DFT results

With DFT-r2SCAN, we obtain for Ti₂NiCu [P4/mmm] a Ti 3d partial density of states at the Fermi level per eV per Ti atom of 1.29, a Ni 3d partial density of states at the Fermi level per eV per Ni atom of 0.70 and a Cu 3d partial density of states at the Fermi level per eV per Cu atom of 0.19. Calculations on Zr₂TiSi₂ [P4/mbm] with DFT-r2SCAN yield a Zr 4d partial density of states at the Fermi level per eV per Zr atom of 0.44, a Ti 3d partial density of states at the Fermi level per eV per Ti atom of 0.72 and a Si 3p partial density of states at the Fermi level per eV per Si atom of 0.067. With DFT-r2SCAN, we obtain for CuTi₄N₂S [P-6m2] a Cu 3d partial density of states at the Fermi level per eV per Cu atom of 0.21, a Ti 3d partial density of states at the Fermi level per eV per Ti atom of 0.96, a N 2p partial density of states at the Fermi level per eV per N atom of 0.089 and a S 3p partial density of states at the Fermi level per eV per S atom of 0.076. With DFT-r2SCAN, we obtain for Ta4CP2 [P-62m] a Ta 5d partial density of states at the Fermi level per eV per Ta atom of 0.67, a C 2p partial density of states at the Fermi level per eV per C atom of 0.15 and a P 3p partial density of states at the Fermi level per eV per P atom of 0.11. Calculations on Y₂RhIrGa [Imm2] with DFT-r2SCAN yield an Y 4d partial density of states at the Fermi level per eV per Y atom of 0.49, a Rh 4d partial density of states at the Fermi level per eV per Rh atom of 0.35, an Ir 5d partial density of states at the Fermi level per eV per Ir atom of 0.34, a Ga 4s partial density of states at the Fermi level per eV per Ga atom of 0.045 and a Ga 4p partial density of states at the Fermi level per eV per Ga atom of 0.51. Calculations on Y₂NbIr₄Si₃ [P-4m2] with DFT-r2SCAN yield an Y 4d partial density of states at the Fermi level per eV per Y atom of 0.67, a Nb 4d partial density of states at the Fermi level per eV per Nb atom of 1.50, an Ir 5d partial density of states at the Fermi level per eV per Ir atom of 0.34 and a Si 3p partial density of states at the Fermi level per eV per Si atom of 0.27. With DFT-r2SCAN, we obtain for NbPt₈ [I4/mmm] a Nb 4d partial density of states at the Fermi level per eV per Nb atom of 0.28 and a Pt 5d partial density of states at the Fermi level per eV per Pt atom of 0.87. Calculations on Ta4V2Ge3C3 [C2/c] with DFT-r2SCAN yield a Ta 5d partial density of states at the Fermi level per eV per Ta atom of 0.38, a V 3d partial density of states at the Fermi level per eV per V atom of 0.93, a Ge 4s partial density of states at the Fermi level per eV per Ge atom of 0.027, a Ge 4p partial density of states at the Fermi level per eV per Ge atom of 0.21 and a C 2p partial density of states at the Fermi level per eV per C atom of 0.074. With DFT-r2SCAN, we obtain for TiVGaC [P-3m1] a Ti 3d partial density of states at the Fermi level per eV per Ti atom of 0.42, a V 3d partial density of states at the Fermi level per eV per V atom of 0.74, a Ga 4s partial density of states at the Fermi level per eV per Ga atom of 0.008, a Ga 4p partial density of states at the Fermi level per eV per Ga atom of 0.12 and a C 2p partial density of states at the Fermi level per eV per C atom of 0.025. With DFT-r2SCAN, we obtain for CaIr₃Si₇ [R-3c] a Ca 3d partial density of states at the Fermi level per eV per Ca atom of 0.18, an Ir 5d partial density of states at the Fermi level per eV per Ir atom of 0.17 and a Si 3p partial density of states at the Fermi level per eV per Si atom of 0.20. Calculations on ScMgSn [P63/mmc] with DFT-r2SCAN yield a Sc 3d partial density of states at the Fermi level per eV per Sc atom of 0.91, a Sn 5s partial density of states at the Fermi level per eV per Sn atom of 0.007 and a Sn 5p partial density of states at the Fermi level per eV per Sn atom of 0.10. Calculations on MnAu₆Zn₂ [C2/c] with DFT-r2SCAN yield a Mn 3d partial density of states at the Fermi level per eV per Mn atom of 0.21, an Au 5d partial density of states at the Fermi level per eV per Au atom of 0.053 and a Zn 3d partial density of states at the Fermi level per eV per Zn atom of 0.004. With r²SCAN+rVV10, we obtain for SrLaTe2 [P-3m1] a Sr 4d partial density of states at the Fermi level per eV per Sr atom of 0.11, a La 5d partial density of states at the Fermi level per eV per La atom of 1.03, a La 4f partial density of states at the Fermi level per eV per La atom of 0.22, a Te 5s partial density of states at the Fermi level per eV per Te atom of 0.002 and a Te 5p partial density of states at the Fermi level per eV per Te atom of 0.046. With DFT-r2SCAN, we obtain for Ba2LaRh9 [R-3m] a Ba 5d partial density of states at the Fermi level per eV per Ba atom of 0.20, a La 5d partial density of states at the Fermi level per eV per La atom of 0.30, a La 4f partial density of states at the Fermi level per eV per La atom of 0.062 and a Rh 4d partial density of states at the Fermi level per eV per Rh atom of 1.02. Calculations on Y₂Ir₃Si [P6₃/mmc] with DFT-r2SCAN yield an Y 4d partial density of states at the Fermi level per eV per Y atom of 0.37, an Ir 5d partial density of states at the Fermi level per eV per Ir atom of 0.55 and a Si 3p partial density of states at the Fermi level per eV per Si atom of 0.38. With DFT-r2SCAN, we obtain for Zr₃GaAl₃ [C2/m] a Zr 4d partial density of states at the Fermi level per eV per Zr atom of 0.81, a Ga 4s partial density of states at the Fermi level per eV per Ga atom of 0.010, a Ga 4p partial density of states at the Fermi level per eV per Ga atom of 0.11 and an Al 3p partial density of states at the Fermi level per eV per Al atom of 0.14. With DFT-r2SCAN, we obtain for ordered Zr₀.₅Ti₀.₅Fe [Fm-3m] a Zr 4d partial density of states at the Fermi level per eV per Zr atom of 0.50, a Ti 3d partial density of states at the Fermi level per eV per Ti atom of 0.42 and a Fe 3d partial density of states at the Fermi level per eV per Fe atom of 0.74. Calculations on Sc4BiPTe2 [P2/m] with DFT-r2SCAN yield a Sc 3d partial density of states at the Fermi level per eV per Sc atom of 0.90, a Bi 6s partial density of states at the Fermi level per eV per Bi atom of 0.005, a Bi 6p partial density of states at the Fermi level per eV per Bi atom of 0.081, a P 3p partial density of states at the Fermi level per eV per P atom of 0.044, a Te 5s partial density of states at the Fermi level per eV per Te atom of 0.004 and a Te 5p partial density of states at the Fermi level per eV per Te atom of 0.082. Calculations on Ce2Cu2Cd [C2/m] with DFT-r2SCAN yield a Ce 5d partial density of states at the Fermi level per eV per Ce atom of 1.12, a Ce 4f partial density of states at the Fermi level per eV per Ce atom of 0.64, a Cu 3d partial density of states at the Fermi level per eV per Cu atom of 0.058 and a Cd 4d partial density of states at the Fermi level per eV per Cd atom of 0.012. With DFT-r2SCAN, we obtain for LaNi₂Si₂ [P4/nmm] a La 5d partial density of states at the Fermi level per eV per La atom of 0.77, a La 4f partial density of states at the Fermi level per eV per La atom of 0.082, a Ni 3d partial density of states at the Fermi level per eV per Ni atom of 0.61 and a Si 3p partial density of states at the Fermi level per eV per Si atom of 0.43. Calculations on MgZr₂Pd₂ [P4/mbm] with DFT-r2SCAN yield a Zr 4d partial density of states at the Fermi level per eV per Zr atom of 0.99 and a Pd 4d partial density of states at the Fermi level per eV per Pd atom of 0.12. Calculations on Ca2Yb(BO3)2 [C2/m] with DFT-r2SCAN yield a Ca 3d partial density of states at the Fermi level per eV per Ca atom of 0.007, an Yb 5d partial density of states at the Fermi level per eV per Yb atom of 0.004, an Yb 4f partial density of states at the Fermi level per eV per Yb atom of 1.93, a B 2p partial density of states at the Fermi level per eV per B atom of 0.003 and an O 2p partial density of states at the Fermi level per eV per O atom of 0.004. Calculations on Sc2PTe [P63/mmc] with DFT-r2SCAN yield a Sc 3d partial density of states at the Fermi level per eV per Sc atom of 0.88, a P 3p partial density of states at the Fermi level per eV per P atom of 0.041, a Te 5s partial density of states at the Fermi level per eV per Te atom of 0.003 and a Te 5p partial density of states at the Fermi level per eV per Te atom of 0.055. Calculations on ZrTaRu₂Si₂ [Pm] with DFT-r2SCAN yield a Zr 4d partial density of states at the Fermi level per eV per Zr atom of 0.42, a Ta 5d partial density of states at the Fermi level per eV per Ta atom of 0.74, a Ru 4d partial density of states at the Fermi level per eV per Ru atom of 0.54 and a Si 3p partial density of states at the Fermi level per eV per Si atom of 0.14.